DFT results

Compound  Symmetry  Case  Method  Result
HgSnF6  #148  -  QSGW  theoretical smallest direct gap 7.571 eV
aluminum diboride  #191  -1% uniaxial strain parallel to [1-100]  PET-OMat-S (machine-learned potential)  energy relative to the unstrained cell 1.393 meV/atom; uniaxial stress, positive in tension -5.295 GPa
AuAg2Te2  #12  ε_biax = +2.4% in the (010) plane  WC  reflectance at 589 nm 51.84 %; refractive index at 589 nm 2.892; extinction coefficient at 589 nm 2.978; refractive index at 193 nm 1.219; extinction coefficient at 193 nm 1.753
bismuth tungstate  #12  ε_biax = -1% in the (100) plane  r2SCAN  hole mass (harmonic mean over directions) 1.955 m_e; energy relative to the unstrained cell 2.535 meV/atom; mean in-plane stress, positive in tension -2.749 GPa
SnIn2GeP4  #42  ε_biax = -1.5% in the (001) plane  PBEsol  density of states within about 0.2 eV of the Fermi level 0.124 states/eV per atom; energy relative to the unstrained cell 3.136 meV/atom; mean in-plane stress, positive in tension -1.382 GPa
LaIrPdSb2  #129  same cell size and shape as LaCoPdSb2  TASK  density of states within about 0.2 eV of the Fermi level 0.337 states/eV per atom
NbW8  #139  -  MACE-MPA-0 (machine-learned potential)  formation energy 0.0 eV/atom
MnP-type molybdenum monoarsenide  -  -  HSE12  theoretical band gap 0.0 eV